First-principles data

Within rev-vdW-DF2, ordered W0.5Mo0.5Se0.75Te1.25 (No. 156) (+2% uniaxial strain along [0001]) is found to have a volume of 23.9 Å³/atom.
ordered Hg0.5Zn0.5Se0.5Te0.5 (No. 160) (-2% biaxial strain in the (10-10) plane) was studied in DFT-PBEsol, where its energy relative to the unstrained cell equals 5.278 meV/atom and its mean in-plane stress, positive in tension equals -1.457 GPa.
Ba2TiPbO6 (No. 38) (+1.5% biaxial strain in the (001) plane, other dimensions held) was studied in DFT (r2SCAN), where its mean distance to the nearest neighbour equals 2.143 Å, its shortest distance from Ti to its first shell of neighbours equals 1.836 Å and its longest distance from Ti to its first shell of neighbours equals 1.955 Å.
Within DFT-PBEsol, CsRbPbBrI5 (No. 44) is found to have a computed band gap of 0.00 eV.
corundum-type In2O3 (R-3c) (-1.5% uniaxial strain along [0001]) was studied in PET-OMat-S (machine-learned potential), where its energy relative to the unstrained cell equals 1.241 meV/atom and its uniaxial stress, positive in tension equals -2.049 GPa.
Within DFT (r2SCAN), Cr3Si-type Ta3Si is found to have a volume of 16.6 Å³/atom.
L10 iron platinum (No. 123) (-0.5% biaxial strain in the (001) plane) was studied in SevenNet-0 (machine-learned potential), where its energy relative to the unstrained cell equals 0.544 meV/atom and its mean in-plane stress, positive in tension equals -1.264 GPa.
Within mBJ, c-zirconium dioxide (at 2.5 GPa) is found to have a hole mass (harmonic mean over directions) of 0.768 m_e.
Within DFT (LDA), ordered TiGa0.5Al0.5 (No. 123) (+0.75% biaxial strain in the (001) plane) is found to have a volume of 15.1 Å³/atom.
Within PET-OMat-S (machine-learned potential), Ta3VO10 (No. 6) (-3% uniaxial strain along [010]) is found to have a volume of 13.6 Å³/atom.
Within MACE-MPA-0 (machine-learned potential), HgInAlTe4 (I-4) (-1.2% uniaxial strain along [110]) is found to have a volume of 35.2 Å³/atom.
Within MS2, GaBNSb (No. 31) is found to have a volume of 14.6 Å³/atom.
CoPd5Bi2 (No. 51) was studied in DFT-PBE, where its net magnetic moment equals 0.24 μB/atom.
Within PET-OMAD-S+D3(BJ) (machine-learned potential), YSeH (No. 187) (+2.4% uniaxial strain along [11-20], other dimensions held) is found to have an energy relative to the unstrained cell of 4.990 meV/atom and a uniaxial stress, positive in tension of 4.107 GPa.
InB2N3 (No. 36) (+1.5% biaxial strain in the (100) plane) was studied in DFT-PBEsol, where its longest distance from In to its first shell of neighbours equals 2.379 Å and its strain normal to the (100) plane equals -0.535 %.
TiNb2Si6 (No. 21) was studied in PET-OMAD-S (machine-learned potential), where its formation energy equals -0.66 eV/atom.
PtCuAl5 (No. 8) was studied in DFT (r2SCAN), where its mean distance from the Pt site to its 11 nearest neighbours equals 2.689 Å.
Within DFT-PBEsol, Co2HfV2 (No. 139) is found to have a density of states within about 0.2 eV of the Fermi level of 0.827 states/eV per atom.
Within PW91, Y-123 (YBa2Cu3O7) is found to have a density of states within about 0.4 eV of the Fermi level of 0.324 states/eV per atom.
A free-standing 2D crystal of ZrSnSe4 (+1.5% biaxial strain in its plane) was studied in DFT (r2SCAN), where its mean distance to the nearest neighbour equals 2.707 Å, its height between the outermost atoms equals 3.092 Å, its shortest distance from Zr to its first shell of neighbours equals 2.704 Å and its longest distance from Zr to its first shell of neighbours equals 2.766 Å.
Within DFT-PBEsol, Li3Zn (No. 225) (remark: without LO-TO splitting) is found to have a highest zone-center phonon frequency of 380 cm-1.
Within PET-OMAD-S (machine-learned potential), Al2B3N5 (No. 5) (-1.5% biaxial strain in the (001) plane) is found to have an energy relative to the unstrained cell of 6.313 meV/atom and a mean in-plane stress, positive in tension of -9.011 GPa.
sodalite-type Cd4Al6O12S (-3% uniaxial strain along [111], other dimensions held) was studied in PBE+D4, where its computed band gap equals 2.87 eV.
β-silicon nitride (+3% biaxial strain in the (11-20) plane) was studied in PBE+D3, where its mean electron effective mass equals 0.50 m_e. As measured, Si3N4 (amorphous) has an electron mass of 0.5 m_e (film, approximate value).